{"formula": "single Ag adatom at an A step (with a square microfacet) of Os(0001)", "xc": "r2SCAN+rVV10", "remark": "this method missed its lab check on barriers", "hopping barrier on the upper terrace [eV]": 0.099, "hopping barrier along the step's foot [eV]": 0.372, "barrier for descending the step by a hop, from its upper edge [eV]": 0.203, "Ehrlich-Schwoebel barrier by a hop (descent saddle less terrace saddle) [eV]": 0.093}
{"formula": "O_i point defect near the interface of a-HfO2 on a-InGaZnO4", "case": "in the amorphous InGaZnO4 layer, 5.9 Å away from interface 2, 0 state bound to 1 In + 1 O + 1 Zn, -2 state to 1 Ga + 1 In + 1 Zn", "xc": "DFT-HSE06", "remark": "one site in one model; a metastable level; its depth differs with its charge; this method missed its lab check", "transition level above valence band of amorphous InGaZnO4 (-1/-2) [eV]": 1.40, "transition level below conduction band of amorphous InGaZnO4 (-1/-2) [eV]": 1.22, "transition level above valence band of amorphous HfO2 (-1/-2) [eV]": 0.85, "transition level below conduction band of amorphous HfO2 (-1/-2) [eV]": 4.71}
{"formula": "amorphous oxide of Ga and Zn in the atomic ratio 2:1", "case": "O atom (bonded to 2 Ga and 1 Zn; 3.51 Å from the defect) at an O vacancy (charge 0; the missing O was bonded to 3 Ga; nearest metals Ga at 1.6 Å, Ga at 1.7 Å, Zn at 3.4 Å, Zn at 3.4 Å and Ga at 3.5 Å)", "xc": "HSE06 on r2SCAN geometries", "remark": "such values missed their lab check; a learned potential made the glass; includes a lasting rearrangement of the glass", "quadrupole coupling C_Q of ¹⁷O [MHz]": 5.86}
{"formula": "oxygen vacancy (V_O) close to the interface between amorphous SiO2 and amorphous InGaZnO4", "case": "6.4 angstroms inside the InGaZnO4 (amorphous) from interface 1", "xc": "DFT-HSE06", "remark": "one site in one model; one charge is only metastable; the defect moves or rebonds away from this site; a lower structure may be missing; this method missed its lab check", "transition level above valence band of amorphous InGaZnO4 (+2/+1) [eV]": 4.16}
{"formula": "an As vacancy near the interface of pseudomorphic In0.5Al0.5As on In0.5Ga0.5As(001)", "case": "6.6 Å into the In0.5Ga0.5As from interface 1, at a site bonded to 2 Ga + 2 In", "xc": "DFT-r2SCAN", "remark": "one site in one model; one charge is only metastable; the defect moves or rebonds away from this site; not converged with the cell's size; the same calculation in HSE06 missed its lab check", "transition level above valence band of In0.5Ga0.5As (-1/-3) [eV]": 0.82, "transition level above valence band of In0.5Ga0.5As (-2/-3) [eV]": 0.76}
{"formula": "the reaction Mo(NH2)(PF3)5* → Mo(PF3)5* + NH2* on Mo/N-terminated β-Mo2N(001)", "xc": "RPBE//rev-vdW-DF2", "remark": "further bonds break past the saddle", "activation barrier from the adsorbed reactant [eV]": 0.77}
{"formula": "o-hafnium dioxide", "sg": "Pca21", "case": "Zr_Hf-Zr_Hf pair, charge -1, spin 1/2, about C1 symmetry, nucleus: Zr with 7 O at 2.08 to 2.40 Å, part of the defect, 3.23 Å from the atom with the most spin", "xc": "r2SCAN on HSE06 geometries", "remark": "the electron may be partly the host's own", "net spin on the atom (in its Voronoi cell) [electrons]": 0.280}
{"formula": "reaction Zr(cyclo[CCHCHCHCH])(CH3)2(Cp)* → Zr(CH3)2(Cp)* + cyclo[CCHCHCHCH]* on Si-terminated ZrSi2(021) (axes c < a < b)", "xc": "harmonic transition-state theory on optB88-vdW//rev-vdW-DF2", "remark": "the same calculation in rev-vdW-DF2 missed its lab check on barriers; the path may rise further; only an estimate, as no saddle converged", "log10 of the forward rate constant in s⁻¹ (200 °C)": -0.5, "log10 of the forward rate constant in s⁻¹ (300 °C)": 2.0, "log10 of the forward rate constant in s⁻¹ (400 °C)": 3.8, "log10 of the backward rate constant in s⁻¹ (300 °C, per site at unit coverages)": 0.3}
{"formula": "bare AlN(11-20)", "case": "neutral Sc atom on Al's site, periodic cell with a 1.07 nm² cross section", "xc": "r2SCAN+rVV10", "change in the cell's outward dipole (with Sc in the top atomic layer, from the slab with Sc in the fifth atomic layer) [e Å]": 0.26, "change in the cell's outward dipole (with Sc in the second atomic layer, from the slab with Sc in the fifth atomic layer) [e Å]": -0.01, "change in the cell's outward dipole (with Sc in the third atomic layer, from the slab with Sc in the fifth atomic layer) [e Å]": 0.02, "change in the cell's outward dipole (with Sc in the fourth atomic layer, from the slab with Sc in the fifth atomic layer) [e Å]": -0.01}
{"formula": "As on W's site in free-standing monolayer 2H-WS2", "xc": "DFT-HSE06", "remark": "such sites, shapes and spins missed their lab check", "net spin moment (charge -1) [μB]": 0.0, "distance from the As atom to its nearest neighbour, S (charge -1) [Å]": 2.39, "Bader charge of the As atom (charge -1) [e]": 0.91, "net spin moment (charge -2) [μB]": 1, "distance from the As atom to its nearest neighbour, S (charge -2) [Å]": 2.42, "Bader charge of the As atom (charge -2) [e]": 0.94}
{"formula": "tungsten segregated at the Rh(111)∥TiN(001) coincidence interface", "case": "one solute atom per 1.00 nm², with TiN strained 2.4% and -0.8% to fit a 16:11 surface-cell match at 4.3° rotation", "xc": "DFT-r2SCAN", "remark": "this method missed its lab check; an idealized interface, with no sites tried inside the TiN; the host has moments that may be an artifact", "Rice-Wang change in the work of separation per solute atom (negative if embrittling) (solute on the Rh fracture surface) [eV]": -0.20, "change in the work of separation per area (solute on the Rh fracture surface) [J/m²]": -0.03}
{"formula": "O vacancy near the interface of SiO2 on Si3N4 (model 2)", "case": "3.2 Å from interface 1 in a-SiO2, coordinated by 2 Si", "xc": "DFT-HSE06", "remark": "one site in one model", "net spin moment (charge state +1) [μB]": 1, "shortest distance across the vacancy, Si-Si (charge state +1) [Å]": 3.28, "largest Hirshfeld spin of one atom, on Si (charge state +1) [μB]": 0.42}
{"formula": "lone Cl ad-atom on Al(110)", "xc": "transition-state theory on RPBE with r2SCAN+rVV10's prefactor", "remark": "the same calculation in r2SCAN+rVV10 missed its lab check on barriers", "rate per path of hopping in the second easiest direction (25 °C) [s⁻¹]": 230000, "rate per path of hopping in the second easiest direction (100 °C) [s⁻¹]": 5.3e+06, "rate per path of hopping in the second easiest direction (250 °C) [s⁻¹]": 1.9e+08, "rate per path of hopping in the second easiest direction (400 °C) [s⁻¹]": 1.4e+09}
{"formula": "amorphous oxide of Ga and Zn in the atomic ratio 1:5", "case": "O atom (bonded to 1 Ga and 3 Zn; 3.21 Å from the defect) at interstitial H (charge -1; as H on metal; nearest metals Zn at 1.6 Å, Ga at 2.6 Å, Zn at 2.7 Å, Zn at 3.0 Å and Ga at 3.0 Å)", "xc": "HSE06 on r2SCAN geometries", "remark": "such values missed their lab check; a learned potential made the glass; usually not the lowest form at this charge; includes a lasting rearrangement of the glass", "quadrupole coupling C_Q of ¹⁷O [MHz]": -1.63}
{"formula": "InP (indium(III) phosphide)", "sg": "F-43m", "case": "ordered alloy formed by replacing 1 out of every 8 In atoms with C, cell formula In7CP8, SG R3m, charge 0", "xc": "DFT-r2SCAN", "mean lattice constant a (of the host's cell) [Å]": 5.810, "mean cell angle α (of the host's cell) [degrees]": 88.21, "mean cell angle β (of the host's cell) [degrees]": 88.21, "mean cell angle γ (of the host's cell) [degrees]": 88.21, "magnetic moment of C [μB]": 0.23}
{"formula": "HfZrO4 (HZO)", "sg": "Pc", "case": "point defect N_i, total spin moment of 0 μB in the +3 charge state and 1 μB in the +2 charge state, with a metastable structure in the +2 charge state", "xc": "DFT-r2SCAN", "remark": "such values missed their lab check", "relaxation energy (charge +3, from the geometry of charge +2) [eV]": 1.41}